Simulation summary

According to HISS, Hf5Ti3Mo6 in Pm (remark: doubtful: it includes the strain energy of another functional's geometry) has an enthalpy of mixing ΔH_mix from the R-3m end members Ti4Mo3 and Hf4Mo3 of 12.96 meV atom⁻¹.